Computed values

Ta4InC2As in P-6m2 by DFT (r2SCAN) => plasma energy ħω_p 4.54 eV, root mean square (RMS) electron velocity on the Fermi surface 5.39 ×10⁵ m/s, product of electrical resistivity ρ and carrier mean free path λ 14.5 ×10⁻¹⁶ Ω m², smallest intraband plasma frequency 2.74 eV, maximum plasma frequency 5.21 eV, figure of merit ρλ along the optimal transport axis 11.4 ×10⁻¹⁶ Ω m²
ZrTi2ZnC in P4/mmm by DFT (r2SCAN) => imaginary part of the interband dielectric function at 0.5 eV 24, imaginary part of the interband dielectric function at 0.75 eV 14, imaginary part of the interband dielectric function at 1 eV 17, imaginary part of the interband dielectric function at 1.25 eV 22, imaginary part of the interband dielectric function at 1.5 eV 20, imaginary part of the interband dielectric function at 2 eV 20
Sr3GeP4 in Pnma by r2SCAN+rVV10 shifted to the HSE06 gap => long-wavelength limit of the optical refractive index n∞ 3.31, high-frequency dielectric constant 10.9, refractive index at 589 nm 3.56, optical birefringence (λ → ∞) 0.598, birefringence value (Δn) at λ = 589 nm 1.177, photon energy hν at the 1 per micron onset of direct absorption 1.35 eV
In2GaCrBr6 in R-3 by r2SCAN+U+rVV10 shifted to the HSE06 gap => RI at 589 nm (polarization ⊥ c) 3.20, n (E ∥ c, λ = 589 nm) 2.32
ScFeCoSi2 in I-4m2 by DFT (r2SCAN) => average Bader charge of Sc 1.65 e, average Bader charge of Fe -0.64 e, average Bader charge of Co -0.79 e, average Bader charge of Si -0.11 e
Cu12Mo3O16(SO4)5 in Pm by r2SCAN+U => Cu 3d orbital occupancy per atom 9.2, normalized first moment of the occupied Cu 3d projected density of states about the VBM -3.26 eV, Mo 4d orbital occupancy per atom 3.4, normalized first moment of the occupied Mo 4d projected density of states about the VBM -4.17 eV, S 3p orbital occupancy per atom 1.2, normalized first moment of the occupied S 3p projected density of states about the VBM -6.77 eV
MgGaAlGe in R3m by DFT (r2SCAN) => bulk resistivity times mean free path along the axis where the product is largest 65.6 ×10⁻¹⁶ Ω m²
Mg3Mn2O8 in Cmce by hybrid DFT (HSE06) => largest sphere-integrated Mn moment magnitude 1.54 μ_B
BaMg2Zn2Sn2 in R-3m by DFT (r2SCAN) => shortest Zn–Zn bond length 2.61 angstrom, minimum Mg–Zn interatomic distance 2.77 angstrom, minimum Zn–Sn interatomic distance 2.88 angstrom, minimum Ba–Sn interatomic distance 3.56 angstrom
CrZn6 in Fm-3m by DFT (r2SCAN) => principal EFG component Vzz at the Cr site -0.38 ×10²¹ V/m², EFG asymmetry parameter η at the Cr site 0.00, magnitude of e²qQ/h at the Cr site 1.37 MHz, highest ν_NQR(Cr) 0.684 MHz, principal EFG component Vzz at the Zn site -7.50 ×10²¹ V/m², EFG asymmetry parameter η at the Zn site 0.48
PdTiSe2 in C2/m by r2SCAN+rVV10 => Pd 4d orbital occupancy per atom 9.3, normalized first moment of the occupied Pd 4d projected density of states about the VBM -2.22 eV, Ti 3d orbital occupancy per atom 2.8, normalized first moment of the occupied Ti 3d projected density of states about the VBM -2.33 eV, Se 4p orbital occupancy per atom 4.5, normalized first moment of the occupied Se 4p projected density of states about the VBM -3.30 eV
C32H32N2 in P-1 by r2SCAN+rVV10 => second-order elastic constant C11 18.7 GPa, second-order elastic constant C12 11.1 GPa, second-order elastic constant C13 11.7 GPa, second-order elastic constant C22 20.0 GPa, second-order elastic constant C23 13.9 GPa, second-order elastic constant C33 17.0 GPa
MAX-phase V2GaN by DFT (r2SCAN) (remark: With all its spins parallel, the crystal lies 10 meV per spin above this order in r2SCAN, which is far less than in the model. So its spins don't follow the model, and none of these values can be relied on) => average spin moment per V atom including induced moments 0.94 μ_B
CrNiRh4Ga2 in P4/mmm by DFT (r2SCAN) => E_f -0.45 eV atom⁻¹
Y2NiAl6Si4 in R-3m by DFT (r2SCAN) => E_f -0.46 eV atom⁻¹
Na3MnSb2Se6 in C2/m by DFT (r2SCAN) => magnitude of e²qQ/h at the Sb site 8.26 MHz, highest ν_NQR(Sb) 2.45 MHz